Computed values

Task: estimate the DFT-PBEsol result for SrMoF6 (space group P312) (-0.8% (11-20) biaxial strain) (remark: without LO-TO splitting).
Answer: maximum zone-center phonon frequency (no LO-TO splitting) 609 cm⁻¹

Task: estimate the PET-OMat-S (machine-learned potential) result for TaGe2 (space group Fddd) (remark: without LO-TO splitting).
Answer: maximum zone-center phonon frequency (no LO-TO splitting) 258 cm⁻¹

Q: What does DFT-r2SCAN give for Li6S2Se (space group I4/mmm) ((001)-plane biaxial strain: +1.5%, cell clamped out of plane) (remark: without LO-TO splitting)?
A: The maximum zone-center phonon frequency (no LO-TO splitting) is 474 cm⁻¹.

Task: estimate the DFT-r2SCAN result for AgCuIn2Te4 (space group I-4) (under 3 GPa) (remark: without LO-TO splitting).
Answer: maximum zone-center phonon frequency (no LO-TO splitting) 187 cm⁻¹

Task: estimate the PET-MAD-S 1.6+D3(BJ) (machine-learned potential) result for SnGe3S8 (space group C2/m) (remark: without LO-TO splitting).
Answer: maximum zone-center phonon frequency (no LO-TO splitting) 410 cm⁻¹

Q: What does CHGNet 0.3.0 (machine-learned potential) give for BaMnWO6 (space group P312) (+2% uniaxial deformation along [11-20], cell otherwise fixed) (remark: without LO-TO splitting)?
A: The maximum zone-center phonon frequency (no LO-TO splitting) is 713 cm⁻¹.

Q: What does HSE06+D3 give for SnF4 (space group I-43m) (under 6 GPa) (remark: without LO-TO splitting)?
A: The maximum zone-center phonon frequency (no LO-TO splitting) is 619 cm⁻¹.

Task: estimate the DFT-PBEsol result for W4NiGaC2 (space group P-6m2) (remark: without LO-TO splitting).
Answer: maximum zone-center phonon frequency (no LO-TO splitting) 675 cm⁻¹